Calculated properties

| crystal | symmetry | case | theory | remark | result |
|---|---|---|---|---|---|
| CoAgCs2I4Cl2 | C2/m | - | LDA | doubtful: it includes the strain energy of another functional's geometry | enthalpy of mixing ΔH_mix from the P-3m1 end members Cs2AgCoCl6 and Cs2AgCoI6 3.451 meV per atom |
| AlAu2Ti | P4/mmm | (110) slab, 4.3 Å thin film | LDA | - | magnetic moment per atom 0.26 μ_B/atom |